DFT results

With scalar-relativistic r²SCAN, we obtain for a two-atom system of uncharged Ca and Rh in free space (lowest-energy state found, classical scattering from the repulsive branch, Rh incident on Ca at rest, as a function of laboratory energy) (remark: not checked against measurements) an elastic stopping cross section at 357 eV of 538 eV Å², an elastic stopping cross section at 1070 eV of 1030 eV Å², an elastic stopping cross section at 3568 eV of 1920 eV Å² and an elastic stopping cross section at 10703 eV of 2870 eV Å².

Calculations on an isolated pair of neutral Nb and Pt atoms (lowest electronic state found, classical scattering by the repulsive part of the potential, Pt striking Nb at rest, by laboratory energy) with scalar-relativistic r²SCAN (remark: not checked against measurements) yield an elastic stopping cross section at 310 eV of 668 eV Å², an elastic stopping cross section at 930 eV of 1350 eV Å², an elastic stopping cross section at 3100 eV of 2680 eV Å² and an elastic stopping cross section at 9299 eV of 4500 eV Å².

With scalar-relativistic r²SCAN, we obtain for a two-atom system of uncharged Ar and Ga in free space (lowest-energy state found, classical scattering from the repulsive branch, Ga incident on Ar at rest, as a function of laboratory energy) (remark: not checked against measurements) an elastic stopping cross section at 275 eV of 455 eV Å², an elastic stopping cross section at 824 eV of 773 eV Å², an elastic stopping cross section at 2745 eV of 1310 eV Å² and an elastic stopping cross section at 8236 eV of 1910 eV Å².

With scalar-relativistic r²SCAN, we obtain for a two-atom system of uncharged N and K in free space (lowest-energy state found, classical scattering from the repulsive branch, N incident on K at rest, as a function of laboratory energy) (remark: not checked against measurements) an elastic stopping cross section at 136 eV of 107 eV Å², an elastic stopping cross section at 407 eV of 186 eV Å², an elastic stopping cross section at 1358 eV of 263 eV Å² and an elastic stopping cross section at 4075 eV of 310 eV Å².

With scalar-relativistic r²SCAN, we obtain for a two-atom system of uncharged Rh and Hf in free space (lowest-energy state found, classical scattering from the repulsive branch, Rh incident on Hf at rest, as a function of laboratory energy) (remark: not checked against measurements) an elastic stopping cross section at 158 eV of 340 eV Å², an elastic stopping cross section at 473 eV of 697 eV Å², an elastic stopping cross section at 1577 eV of 1400 eV Å² and an elastic stopping cross section at 4730 eV of 2380 eV Å².

With scalar-relativistic r²SCAN, we obtain for an isolated pair of neutral Rh and Au atoms (lowest electronic state found, classical scattering by the repulsive part of the potential, Rh striking Au at rest, by laboratory energy) (remark: not checked against measurements) an elastic stopping cross section at 152 eV of 364 eV Å², an elastic stopping cross section at 457 eV of 719 eV Å², an elastic stopping cross section at 1522 eV of 1410 eV Å² and an elastic stopping cross section at 4567 eV of 2400 eV Å².

Calculations on a two-atom system of uncharged B and Mo in free space (lowest-energy state found, classical scattering from the repulsive branch, B incident on Mo at rest, as a function of laboratory energy) with scalar-relativistic r²SCAN (remark: not checked against measurements) yield an elastic stopping cross section at 111 eV of 47.5 eV Å², an elastic stopping cross section at 334 eV of 81.4 eV Å², an elastic stopping cross section at 1113 eV of 123 eV Å² and an elastic stopping cross section at 3338 eV of 158 eV Å².

With scalar-relativistic r²SCAN, we obtain for an isolated pair of neutral Li and Ti atoms (lowest electronic state found, classical scattering by the repulsive part of the potential, Ti striking Li at rest, by laboratory energy) (remark: not checked against measurements) an elastic stopping cross section at 790 eV of 281 eV Å², an elastic stopping cross section at 2369 eV of 394 eV Å², an elastic stopping cross section at 7897 eV of 513 eV Å² and an elastic stopping cross section at 23692 eV of 540 eV Å².